{"formula": "Al2TeO6", "sg": "P-42_1m", "xc": "DFT (PBE)", "relative energy vs. P42/mnm ordering [meV per atom]": 184.0}